At the PBE0-D3(BJ)//ωB97X-D3(BJ) level, the gas-phase reaction Hf(CH3O)(MeCp)2(CH3) + HOSiH2OSiH2OH → Hf(OSiH2OSiH2OH)(MeCp)2(CH3) + CH3OH (path: proton relay through the neighboring OH; second reactant: a molecular model of a pair of neighbouring silanols; surface modeled: silica) (remark: not checked against measurements; the direct proton transfer may be lower) shows a ΔH‡ (298 K, singlet path, vs. separated reactants) of -12.5 kJ mol⁻¹.

According to G0W0@ωB97X-D3(BJ)//ωB97X-D3(BJ), gaseous HfF4(NHMe2) (name: (dimethylamine)tetrafluorohafnium) (remark: not checked against measurements) has an ionization energy of occupied level 1, counted from the highest, degenerate levels grouped of 11.7 eV, an ionization energy of occupied level 2, counted from the highest, degenerate levels grouped of 13.9 eV, an ionization energy of occupied level 3, counted from the highest, degenerate levels grouped of 14.2 eV, an ionization energy of occupied level 4, counted from the highest, degenerate levels grouped of 14.4 eV, an ionization energy of occupied level 5, counted from the highest, degenerate levels grouped of 14.4 eV and an ionization energy of occupied level 6, counted from the highest, degenerate levels grouped of 14.9 eV.

According to HSE06 on r2SCAN+rVV10 geometries, a freestanding ZrO₂ membrane with (001) faces and 6 cation layers, derived from the polar oIII polymorph (Pca2_1) (polar axis ∥ c, 1×2 cell (53 Å²), F⁻ added on the (+) face and O→F substitution on the (−) face, 3 each per cell) (remark: not checked against measurements; it may have no barrier to the lower form; only metastable) has a vacuum level step across the film (positive-polarization side minus negative-polarization side) of -0.27 eV.

At the PBE0-D3(BJ)/SMD//B3LYP-D4 level, the aqueous cleavage of the Si-O bond of SiF3-OSi(OH)3 (a cluster model of SiO2) by acetic acid (3 further explicit waters, etchant at 1 mol/L, associative path) (remark: this method missed its lab check) shows a Gibbs free energy of the product complex relative to the separated reactants at 25 °C of 32.2 kJ mol⁻¹.